Simulation summary

Pd1 W4 in No. 69 | EAM (force field) (remark: without LO-TO splitting) | highest zone-center phonon 227 cm⁻¹
Li1 Na1 Te2 Zn1 in No. 156, +1.5% equibiaxial strain in (0001) | mTASK | hole mass (harmonic mean over directions) 0.575 m_e